Simulation summary

With r2SCAN+rVV10//rev-vdW-DF2, we obtain for I transfer from adsorbed Al(CH3CH(CH3)O)I to the Al-terminated γ-TiAl(110) surface leaving adsorbed Al(CH3CH(CH3)O) (remark: the same calculation in rev-vdW-DF2 missed its lab check; the slab's lower magnetic state isn't used; the top lies below the separated reactants or products) a barrier height from the adsorbed reactant to the transition state of 0.75 eV.
Calculations on interstitial H at the 1/2⟨110⟩ edge dislocation in Pd in Fm-3m (Burgers vector 1/2⟨110⟩, line along ⟨112⟩, glide plane (111), one defect per 9.5 Å of line) with RPBE on PBEsol geometries (remark: the same calculation in r2SCAN missed its lab check) yield a defect–dislocation binding energy, positive for attraction of 0.14 eV.
Calculations on a pair of neutral F and Bi atoms in vacuum (lowest-energy state found, separate α and β spatial orbitals) with scalar-relativistic r2SCAN yield a Nα − Nβ at R = 0.7 Å of 0.00, a Nα − Nβ at R = 0.8 Å of 0.00, a Nα − Nβ at R = 0.9 Å of 2, a Nα − Nβ at R = 1 Å of 2, a Nα − Nβ at R = 1.1 Å of 2 and a Nα − Nβ at R = 1.2 Å of 2.
Calculations on a pair of neutral Ar and Pb atoms in vacuum (best candidate found for the electronic ground state) with scalar-relativistic r2SCAN yield a HOMO energy at 0.7 Å of -3.56 eV, a HOMO energy at 0.8 Å of -3.50 eV, a HOMO energy at 0.9 Å of -3.57 eV, a HOMO energy at 1 Å of -3.68 eV, a HOMO energy at 1.1 Å of -3.76 eV and a HOMO energy at 1.2 Å of -3.77 eV.
Calculations on Al incorporated on the Sn sublattice in tetragonal rutile tin dioxide (charge +1, spin 1, about C1 symmetry, nucleus: Sn with 6 O at 2.06 to 2.08 Å, 4.67 Å from the atom with the most spin) with PBEsol on HSE06 geometries (remark: not a gapped ground state in this method) yield a Voronoi spin population of the atom of -0.001 electrons.
Calculations on the reaction MoCl5 → MoCl4* + Cl* at a full inhibitor layer of aniline (bound by aniline + OH* → C6H6N* + H2O; 4.2 per nm²), less one molecule per cell, on a-HfO2 slab with 6.7 surface OH per nm² (surface cell area 1.19 nm²) with HSE06-D3(BJ)//r2SCAN+rVV10 (remark: not checked against measurements; from a constrained structure, not a true saddle; one patch of a glass that a learned potential made) yield a transition-state energy referenced to the reactants at infinite separation of -1.56 eV, an activation barrier from the adsorbed state of 0.42 eV and a ΔETS, inhibited minus uninhibited surface, each at its best site of 1.33 eV.
With ωB97M-V//ωB97X-D3(BJ), we obtain for the gas-phase DEA reaction InH3(C2H4) + e⁻ → InH2(C2H4) + H⁻ (remark: not checked against measurements) a 0 K thermochemical threshold energy of 2.27 eV.
Calculations on the Cl-loss channel forming HfHCl2⁻ in DEA to gaseous HfHCl3 with CCSD(T)//ωB97X-D3(BJ) (remark: not checked against measurements) yield a 0 K thermochemical threshold energy of 4.19 eV.
Calculations on substitutional B on the C site at the (4,1) stacking fault on the (0001) plane in silicon carbide in P6_3mc (4H, Zhdanov indices toward the Si-face, defect charge -1, vs. its bulk cubic site on the low-energy side of the polar SF) with HSE06 on r2SCAN geometries (VASP) (remark: not checked against measurements; uncertain by about 0.005 eV from the potential step across the fault) yield a site energy E_site in cubic (ABC) stacking at a distance of 0.3 Å from the central plane of the fault in the anion-face direction of 0.031 eV and an E_seg (cubic stacking, 2.2 Å from the fault midplane toward the cation face) of -0.063 eV.
Calculations on the gas-phase dissociation SnMe(OH)3⁺ → SnMe(OH)2 + OH⁺ with ωB97M-V//ωB97X-D3(BJ) (remark: not checked against measurements) yield a D(0 K) of 6.91 eV.
Calculations on a Si–vacancy defect pair (Si(Ga)–V(N)) in wurtzite gallium nitride in P6_3mc (total spin moment of 1 μB in the +3 charge state and 0 μB in the +2 charge state, with a metastable structure in the +2 charge state) with HSE (remark: one charge is never the lowest (negative U); the pair isn't bound at some charges; such barriers missed their lab check, and real ones can be far lower) yield a Marcus barrier for electron capture in charge state +3 of 0.89 eV, a classical h⁺ capture barrier (CCD curve crossing, q_initial = +2) of 0.07 eV and a Marcus barrier for hole capture in charge state +2 of 0.07 eV.
Calculations on the first intermediate in the aqueous cleavage of the Si-O bond of Si(OH)3-OB(OH)3⁻ (a cluster model of borosilicate glass) by F⁻ (3 further explicit waters, etchant at 1 mol/L, associative path; at this point: adduct) with ωB97M-V/SMD//B3LYP-D4 (remark: continuum solvation is poor at so high a charge) yield a WBI(Si–O_leaving) of 0.73, an IAO partial charge of the central Si of 1.88 e, a q_IAO(leaving O) of -0.92 e and a WBI of the newly formed Si–F bond of 0.37.
With rev-vdW-DF2, we obtain for the reaction cyclo[CCHCHCHCHCH]* → CHCHCHCHCHC* on Si-terminated C49-TiSi2(021) (axes a < c < b) (remark: not checked against measurements) a ΔEr (each adsorbed species calculated separately) of 0.36 eV.
Calculations on gaseous Se(NH2)2 (name: diamidoselenium) with ωB97M-V//ωB97X-D3(BJ) (remark: not checked against measurements) yield a vertical IE of 8.87 eV and an IE_ad of 8.01 eV.
Calculations on the reaction SiCl2* → SiCl* + Cl* (decomposition of an adsorbed fragment; the group's Cl moves to a surface Si atom that is two bonds from its site) bridging the two atoms of one dimer (Si and Si) on otherwise bare Si0.5Ge0.5(001)-2×1 surface, biaxially strained by −2.0% to match the in-plane lattice of Si (2.36 nm² supercell) with r2SCAN+rVV10 (remark: one random arrangement of the alloy) yield a d(Cl–Si) at the TS (bond formed) of 2.25 Å, a transition-state interatomic distance of the Si–Cl bond broken in the reaction of 2.58 Å and a lower bound on the magnitude of the imaginary frequency at the transition state of 79 1/cm.
With HSE06 (relaxed in HSE06), we obtain for an interstitial H2 molecule in amorphous In-Ga-Zn oxide (In:Ga:Zn = 2:1:2) (remark: a learned potential made the glass; not checked against measurements) a σ of the lowest single-step Ea over void-adjacent sites (H2 → M–H + O–H, q = 0) of 0.04 eV and a standard deviation σ over sites neighbouring voids of the smallest energy barrier for H2 to reach another site in one jump in the 0 charge state of 0.28 eV.
With ωB97M-V//ωB97X-D3(BJ), we obtain for the gas-phase dissociation Sn(tBu)(NMe2)2 → Sn(NMe2)2 + tBu (remark: not checked against measurements) a bond dissociation energy at 0 K of 0.58 eV.
With r2SCAN + Landauer transport, we obtain for Ti substituting for Al at the (112)[1-10] symmetric tilt grain boundary in θ-CuAl2 (solute concentration per unit boundary area: 1.21 nm⁻²) (remark: this method missed its lab check on pure metals' clean boundaries; may include another fault beside the boundary; a lower structure may exist; may not be converged) an increase in resistance-area product over the clean boundary of 0.234 fΩ m², an AR of 0.822 fΩ m², a mean electron reflection probability of 45.0 % and an areal Landauer conductance of 0.5472 ×10¹⁵ S/m².
Calculations on bis(cyclopentadienyl)dihydridomolybdenum adsorbed on a full inhibitor layer of acetic acid (bound by AcOH + OH* → C2H3O2* + H2O; 5.4 per nm²), less one molecule per cell, on a-Al2O3 slab with 7.2 surface OH per nm² (at a gas pressure of 10 Pa, in a 1.11 nm² simulation cell) with transition-state theory on optB88-vdW//r2SCAN+rVV10 (remark: not checked against measurements; one patch of a glass that a learned potential made; the reference layer relaxed to a lower form; the slab has a lower form; with estimated vibrations) yield a log₁₀ of the equilibrium fractional surface coverage of the undissociated molecule at 250 °C, reactions excluded of -4.5.
Calculations on wurtzite-type ZnO with lithium substituted on 25% and boron on 25% of the cation sites (no applied stress, one SQS realization with cell contents Zn24Li12B12O48) with GGA-PBEsol (remark: not checked against measurements) yield a square of the thickness-mode electromechanical coupling factor kt of 5.6 %.
With BEEF-vdW on rescaled rev-vdW-DF2 geometries, we obtain for Mo in place of one Rh atom in the top plane of the Rh(111) surface (remark: the same calculation in rev-vdW-DF2 missed its lab check on pure metals) a substitutional formation energy E_form (Mo supplied by solid molybdenum, Rh removed to solid rhodium) of -0.50 eV and an E_segr from a like site at 4.3 Å depth to this site (negative if exothermic) of 0.46 eV.
With optB88-vdW//r2SCAN+rVV10, we obtain for the reaction Ru(tmm)(CO)3 → Ru(tmm)(CO)2* + CO* (Ru(tmm)(CO)3 = tricarbonyl(trimethylenemethane)ruthenium) at a full inhibitor layer of isopropanol (bound by iPrOH → C3H7O* + ½ H2; 3.8 per nm²) on bare Ru(0001) (1.57 nm² cell) (remark: not checked against measurements; from a constrained structure, not a true saddle; the inhibitors move aside, over an unknown barrier; the top may be a constrained point on the way into the layer) a transition-state energy referenced to the reactants at infinite separation of 0.87 eV and a ΔETS, inhibited minus uninhibited surface, each at its best site of 4.02 eV.
With RPBE//r2SCAN+rVV10, we obtain for the reaction OH(surface) + HCl(g) → Cl(surface) + H2O(g) on hydroxylated (0001) surface of wurtzite ZnO with 5.6 nm⁻² bridging OH, after Cl-for-OH exchange of 0.9 nm⁻² (1.08 nm² supercell) (remark: not checked against measurements; a rebuilt layer, which a real surface needn't reach; the polar slab has an unscreened field) a ΔEr averaged over coverage from 0 to this value of -1.13 eV.
With transition-state theory on r2SCAN+rVV10, we obtain for the reaction [C5H7O2]* + RuCp2 → C5H5* + [C5H7O2]Ru(C5H5)* (RuCp2 = bis(cyclopentadienyl)ruthenium) at a full inhibitor layer of acetylacetone (enol) (bound by Hacac → C5H7O2* + ½ H2; 3.4 per nm²) on bare (100) face of TiN (at a gas pressure of 10 Pa, in a 1.78 nm² simulation cell) (remark: not checked against measurements; from a constrained structure, not a true saddle; the final products' energy is unknown; with estimated vibrations) a lg(r_net / s⁻¹) per site, competing pathways excluded, T = 150 °C of -64.5, a lg(r_net / s⁻¹) per site, competing pathways excluded, T = 250 °C of -52.1 and a lg(r_net / s⁻¹) per site, competing pathways excluded, T = 350 °C of -43.6.
With DD-r2SCAN, we obtain for Pt on Ga's site in zinc-blende GaAs in F-43m (net spin 0 μB at charge -1 and 1 μB at charge -2) (remark: the spin is unsure; a lower electronic state was found; other motions may carry the capture; the carrier changes its orbital on the way; such barriers missed their lab check, and real ones can be far lower) a Marcus barrier for hole capture in charge state -2 of 1.10 eV.
Calculations on gaseous SiH2(nPr) (name: dihydrido(propyl)silicon) with r2SCAN-D4//ωB97X-D3(BJ) (remark: this method's mean absolute error is over its lab check's limit) yield an adiabatic electron affinity EA_ad of 1.10 eV.
With r2SCAN + T-matrix and Boltzmann transport, we obtain for a Cr interstitial in diamond cubic silicon (defect conc. 1E20/cm3, q = +1, 5 unpaired e⁻, excl. free-carrier scattering) (remark: this method missed its lab check on dopants that give free carriers; leaves out scattering by the defect's spin or reorientation) a kL (T = 300 K, boundary scattering length 20 nm) of 13.1 W/(m·K), a kL (T = 300 K, boundary scattering length 100 nm) of 25.0 W/(m·K) and a kL (T = 300 K, boundary scattering length 1000 nm) of 41.6 W/(m·K).
With a collision-limit estimate on r2SCAN-D4//PBE0-D3(BJ) with Lindemann falloff, we obtain for the gas-phase reaction Al(C2H5)2(CH3) → Al(C2H5)(CH3) + C2H5 (remark: not checked against measurements) a decadic logarithm of the maximum rate coefficient in s⁻¹ at 300 °C in 100 Pa of N2 of -6.9.
Calculations on a Si–H defect pair (Si(Ga)–H(i)) in CuAu-type In0.5Ga0.5As (In and Ga in alternate (001) planes (the real alloy is mostly random), charge 0, Cs symmetry, local vibrational mode: the 4th highest of 5) with r²SCAN yield a KE(defect Si)/KE(mode) of 0.81, a fraction of the mode's kinetic energy on one As atom 2.39 Å from the defect Si atom of 0.13, a kinetic energy distribution (KED) fraction for the more strongly contributing of 2 As atoms located 2.41 Å from the defect Si of 0.02, a mode kinetic energy fraction on As at 2.41 Å from the defect Si atom (lower value of 2 such neighbors) of 0.02 and a polar angle θ of the displacement relative to c (defect Si) of 36 °.
Calculations on an O atom (bonded to 2 Ga and 1 Zn; 2.77 Å from the defect) at an O vacancy holding one H (charge -1; as H on metal; the missing O was bonded to 1 Ga and 3 Zn; nearest metals Ga at 1.7 Å, Zn at 1.8 Å, Zn at 2.1 Å, Ga at 3.7 Å and In at 3.7 Å) in low-density a-InGaZnO4 (ρ = 4.75 g/cm³) with HSE06 on r2SCAN geometries (remark: such values missed their lab check; a learned potential made the glass; it may ionize in a larger cell; metals trap two of the electrons, and in HSE06 such forms are almost never as stable as charge +1) yield an oxygen-17 quadrupolar coupling C_Q of -5.10 MHz.
Calculations on a pair of neutral Mn and Cd atoms in vacuum (lowest state found, impact parameter b = 0, vs. Ecm) with scalar-relativistic LDA (remark: not checked against measurements) yield a r_min at 1 eV of 2.140 Å, a r_min at 3 eV of 1.918 Å, a r_min at 10 eV of 1.645 Å, a r_min at 30 eV of 1.375 Å, a r_min at 100 eV of 1.078 Å and a r_min at 300 eV of 0.827 Å.
Calculations on the gas-phase dissociative ionization e⁻ + AlCpCl → AlCl⁺ + Cp + 2 e⁻ with r2SCAN-D4//ωB97X-D3(BJ) (remark: not checked against measurements) yield a 0 K thermochemical threshold energy of 10.80 eV.